At the optB88-vdW level, the N_Se defect in MoSeTe (P-6m2) (1/8 substitution) (remark: doubtful: the moment doesn't fit the electron count, so bands are partly filled on this k-mesh) shows a calculated gap between filled and empty levels of 0.000 eV.
At the GGA-PBE level, a neutral P-on-Al antisite (site 3 of 3) in GaAl3P2As2 (Pm) (32-atom cell, from the pure elements) shows a defect formation energy of 2.77 eV.
According to GGA-PBE, the (11-20) surface of ordered PbS0.5Se0.5 (R-3m) (4.2 Å thin film) (remark: doubtful: it includes the strain energy of another functional's geometry) has a surface energy of 0.16 J/m2.
According to DFT-LDA, the (100) surface of TiNb2Al9 (C2/m) (20.4 Å film) has a work function of 4.48 eV.